Computed values

When the sodium-vacancy pair ($\mathrm{Na_{Mg}}$–$\mathrm{Vac_{O}}$) in B1 MgO (charge 0, spin 1/2, about C4v symmetry, nucleus: Mg with 5 O at 2.03 to 2.09 Å, with the most spin) is calculated with HSE06 (remark: the isotropic part lacks core polarization), the isotropic ²⁵Mg hyperfine coupling a is -16.1 MHz and the axial ²⁵Mg hyperfine coupling b (A∥ = a + 2b) is -1.75 MHz.
We ran r²SCAN on HSE06 geometries on the magnesium-nitrogen pair ($\mathrm{Mg_{Al}}$–$\mathrm{N_{O}}$) in θ-Al$_{2}$O$_{3}$ (space group C2/m) (charge +1, spin 1/2, on the O site with 3 Al at a mean 1.83 Å and the Al site with 6 O at a mean 1.93 Å, about C1 symmetry, nucleus: Mg with 5 O at 1.94 to 2.08 Å, part of the defect, 2.75 Å from the atom with the most spin) (remark: the isotropic part lacks core polarization) and found that its isotropic ²⁵Mg hyperfine coupling a is 0.22 MHz and its axial ²⁵Mg hyperfine coupling b (A∥ = a + 2b) is -0.32 MHz.